Calculated properties

Calculations on Al on Y's site next to N on O's site in cubic Y2O3 (space group Ia-3) (charge 0, spin 1/2, on the Y site with 6 O at a mean 2.28 Å, about C1 symmetry, nucleus: Al with 3 O at 1.84 to 1.88 Å and 1 N at 1.95 Å, part of the defect, 1.95 Å from the atom with the most spin) with r2SCAN on HSE06 geometries yield a ²⁷Al CQ of -5.44 MHz and a site spin magnetisation (Voronoi-cell integration) of -0.007 electrons.
Calculations on a polar orthorhombic Hf₀.₅Zr₀.₅O₂(001) thin film (space group Pca2_1) with silicon-terminated CoSi₂(001) top and bottom electrodes shorted together (8 cation planes thick, ordered alloy, fluorite-type CoSi2 strained to fit the film, abrupt single-domain model, polarization counted from cubic fluorite, with 1/2 O removed for each outermost cation at its top interface, polarized away from the top interface, at the interface that the polarization points away from) with r2SCAN+rVV10 (remark: not checked against measurements; the electrode is strained by up to 5.1%) yield a number of contacts from film Zr to electrode Si, normalized by interface area of 15.1 per nm², a minimum d(Zr–Si) across the interface (film Zr, electrode Si) of 3.03 Å and a mean contact distance d(Zr_film–Si_electrode) of 3.09 Å.
Calculations on an O atom (bonded to 3 Ga; 2.79 Å from the defect) at an O vacancy holding one H (charge -1; as H on metal; the missing O was bonded to 3 Ga; nearest metals Ga at 1.4 Å, Ga at 1.7 Å, Ga at 2.1 Å, Ga at 3.1 Å and Ga at 3.5 Å) in amorphous Ga₂O₃ with HSE06 on r2SCAN geometries (remark: such values missed their lab check; a learned potential made the glass; metals trap two of the electrons) yield a ¹⁷O quadrupole coupling constant (C_Q) of 6.34 MHz.
With rev-vdW-DF2, we obtain for an ordered monolayer of the thiol C7H8S (R-SH → RS* + ½ H2, R = benzyl) on adsorbate-free Al(111) surface (molecules packed at 3.63 per nm², 1 to a cell) (remark: not checked against measurements; a thicker slab binds a little more weakly) a reaction energy per molecule relative to the uncoated surface and gas-phase molecules (negative = favorable) of -1.59 eV and a monolayer formation energy per unit area from the uncoated surface and the gas (negative if favourable) of -5.8 eV/nm².
Calculations on the etch step (*O)3Si(OCH3) + HF(g) → (*O)2SiF(OCH3) + *OH (HF breaking the Si-O back bond) on (101) α-cristobalite SiO₂ bearing 4.9 OCH₃ groups per nm² (periodic slab with a lateral area of 1.63 nm²) with transition-state theory on HSE06-D3(BJ)//r2SCAN+rVV10 with a CCSD(T) cluster correction (remark: r2SCAN+rVV10 missed its lab check on barriers) yield a log₁₀ of the barrier-crossing rate (s⁻¹ per free site) from the gas phase at 25 °C and 1 Torr of -16.7, a log₁₀ of the barrier-crossing rate (s⁻¹ per free site) from the gas phase at 250 °C and 1 Torr of -8.6, a log₁₀ of the barrier-crossing rate (s⁻¹ per free site) from the gas phase at 600 °C and 1 Torr of -4.2, a log10 of the forward rate constant (s⁻¹) at 25 °C, starting from the adsorbed reactant of -13.0, a log10 of the forward rate constant (s⁻¹) at 250 °C, starting from the adsorbed reactant of -2.3 and a log10 of the forward rate constant (s⁻¹) at 600 °C, starting from the adsorbed reactant of 3.3.
With r²SCAN, we obtain for a zinc dopant on a silicon site in silicon carbodiimide nitride (space group #41) a net atomic charge of Zn from Bader analysis, defect charge state -2 of 1.23 e.
Calculations on hexagonal InN (P63mc) in which S substitutes for 1.39% of the N (dopant concentration 4.5×10²⁰ cm⁻³) (periodic neutral impurities, r2SCAN lattice of the undoped host, spin-orbit coupling neglected) with TASK on r2SCAN geometries (remark: the same calculation in HSE06 missed its lab check) yield a Fermi energy EF above the valence-band maximum (VBM) of 1.762 eV, a doping-induced increase in optical bandgap of 1.283 eV, an electron optical effective mass of 0.308 m_e and a ħω_p of 1.41 eV.
With harmonic transition-state theory on rev-vdW-DF2, we obtain for the reaction H2* + Cl* → HCl* + H* on Si-terminated C54-TiSi2(111) precovered with 10.3 Cl per nm² (simulation cell of 1.36 nm² in the surface plane) (remark: this method missed its lab check on clean surfaces' barriers; the surface itself rearranges; the layer rearranges into a lower form than its reference; an adsorbed state may be short-lived; the layer has a lower arrangement that the search missed; the barrier may be far too high, as the path may not begin at the reactant's lowest pose; may include a further rebuilding of the surface; a lower path, on which other bonds change too, may exist) a common logarithm of the rate constant of the forward reaction in s⁻¹ per site, at 200 °C and unit coverages of -5.8, a common logarithm of the rate constant of the forward reaction in s⁻¹ per site, at 300 °C and unit coverages of -3.2, a common logarithm of the rate constant of the forward reaction in s⁻¹ per site, at 400 °C and unit coverages of -1.3 and a log10 of the reverse rate coefficient in s⁻¹ per surface site at 300 °C, for unit coverages of the reacting species of 0.4.
Calculations on an Ru atom dissolved interstitially in amorphous WO₃ (charge state +2, ground-state site in each structural model, averaged over models) with r²SCAN (remark: a learned potential made the glass) yield a net Bader charge of Ru of 1.58 e and a N↑ − N↓ of 1 Bohr magnetons.
Calculations on the aqueous reaction of NH₃ with Si(NH₂)₃–NH₂ (a molecular model of silicon nitride) to cleave the Si–N linkage (plus 3 explicit H2O, etchant conc. 1 M, proceeding associatively) with LC-ωPBE-D3(BJ)/SMD//B3LYP-D4 (remark: this method missed its lab check) yield a Gibbs energy ΔG at 25 °C of the third intermediate (an adduct) referenced to infinitely separated reactants of 55.9 kJ/mol and a relative Gibbs energy of the post-reaction complex (25 °C, separated reactants as zero) of 3.0 kJ/mol.
With RPBE on rescaled r2SCAN geometries, we obtain for the V_N–I complex in hafnium nitride (space group #225) (remark: not checked against measurements; the lowest interstitial has a host atom off its site, which may take a high barrier to reach; the small cell strains the interstitial, raising its energy; the small cell strains the trapped impurity, raising its energy) a log10 of the vacancy-to-host-atom ratio at which half of the iodine is trapped at 100 °C of -70.1, a log10 of the vacancy-to-host-atom ratio at which half of the iodine is trapped at 400 °C of -38.4 and a log10 of the vacancy-to-host-atom ratio at which half of the iodine is trapped at 800 °C of -23.7.
With r2SCAN+rVV10, we obtain for the band of the rock of NH2 bonded to Hf (the lower in wavenumber of 2 such; 2 modes per cell) at the reacting site before the step N-H* + N-Hf(NH2)3* → (N)2Hf(NH2)2* + NH3 (earlier: HfCl4 binds at N-H and loses Cl as HCl, then NH3 replaces the grafted group's Cl with NH2, releasing HCl (three times)) on AlN(10-10), with one NH2 on each top Al and one H on each top N (0.9 nm² cell) (remark: not checked against measurements; less sure, as it couples to atoms that were held) an IR band intensity per simulation cell (electric field along the surface normal) of 18 km/mol.
Calculations on the etch step *TiF + HCl(g) → *TiF-Cl + H (on 1 O) (HCl splitting its H-Cl bond) on fluorinated anatase TiO₂(001) with 4.7 terminal F per nm² (lateral cell area of 1.28 nm²) with r2SCAN+rVV10 (remark: not checked against measurements; a higher saddle may lie on the way; the saddle covers only a later part of the step; the saddle covers only part of the step) yield an energy barrier for the back reaction of 0.70 eV.
Calculations on one rhodium atom incorporated on the silicon sublattice in the outermost plane of the silicon-terminated (011) face of IrSi (axis convention b < a < c) with RPBE on rescaled rev-vdW-DF2 geometries (remark: the same calculation in rev-vdW-DF2 missed its lab check on pure metals; reference state: a whole plane shifted sideways, so it may depend on the slab's size) yield an energy of the impurity at this site relative to the same kind of site 4.5 Å deep (negative means more stable here) of -0.84 eV.
With r2SCAN+rVV10 on rescaled rev-vdW-DF2 geometries, we obtain for hydrogen outdiffusion at the molybdenum (111) surface (H coverage 9.7 atoms/nm² (5 per cell), most weakly bound atom moving from its most stable subsurface site (depth ≤ 2.15 Å) to its most stable surface site, the rest staying adsorbed) (remark: not checked against measurements) an overall activation energy (no ZPE) of 0.30 eV.
With HSE, we obtain for oxygen vacancy near the a-La₂O₃/a-SiO₂ interface (0.3 Å into the amorphous SiO2 from interface 1, total charge 0, reaction: the O vacancy + H2 → 2 H on its cations) (remark: one path at one site in one model; may include a change elsewhere in the stack; not checked against measurements) an initial-state energy relative to the isolated neutral site and gas-phase H₂ of 0.49 eV, a ΔETS vs. neutral site + H₂(g) of 0.55 eV and an EFS relative to neutral site + H₂(g) of -0.47 eV.